1. α-PbF2(001) surface (Pnma), 15.3 Å film: PBEsol ionization potential 6.3 eV
2. Cd2AsBr(11-20) surface (P3m1), 8.3 Å film: PBE ionization potential 4.9 eV